compound, space group, system, functional, remark, result
Al4Ni3Pt, I4/mmm, "(100) face, slab thickness = 6.2 Å", PET-OMat-S (machine-learned potential), -, surface energy σ 1.39 J/m²
ReMoS3Te, Pm, "atomically thin sheet, 2-layer-thick film", rVV10, "doubtful: the cells may differ in a second way, such as a distortion that only some of them made, so their differences needn't come from the stated change", average DOS within approximately ±0.2 eV of the Fermi level 0.653 states/eV per atom
CuSr2PAs, Cmc21, -, HSEsol, -, theoretical band gap 0.00 eV
W2Zr13Hf3P18, P1, middle dopant pair, r²SCAN, doubtful, pair interaction energy (negative = attractive) -0.426 eV
Al3CaGe, P1, "Vac(Al)× (site 1 of 3), 25-atom cell, μi = μi(pure element)", optB88-vdW, doubtful: it includes the strain energy of another functional's geometry, formation enthalpy -0.20 eV
W3B4, Immm, -, PBEsol, -, cell length a 3.158 Å; b-axis lattice constant 3.061 Å; c 13.87 Å; ρ 14.73 g/cm³; average nearest-neighbor distance 2.024 Å; mean bond length at the W site for 7-fold coordination 2.338 Å
La2Sr, P-3m1, "(10-10) face, slab thickness = 13.1 Å", HSE06, doubtful: it includes the strain energy of another functional's geometry, surface energy σ 0.65 J/m²
HfZrIr2W2, Imm2, -, HSE06, -, theoretical band gap 0.00 eV
GaAgMgCa, F-43m, "Au(Ag), site fraction 1/8", optB88-vdW, -, average DOS within approximately ±0.4 eV of the Fermi level 0.434 states/eV per atom
L12 Ru3Nb, -, "Ag(Ru), site fraction 1/24", PBEsol, -, substitutional energy 0.70 eV
SnIn2MgAs4, I-42m, "Zn(Mg), site fraction 1/4", PET-MAD-S 1.6+D3(BJ) (machine-learned potential), -, substitutional energy 0.67 eV
ordered MgS0.5Se0.5, I-42d, "(110) face, slab thickness = 12.3 Å", HISS, -, theoretical minimum direct band gap 4.404 eV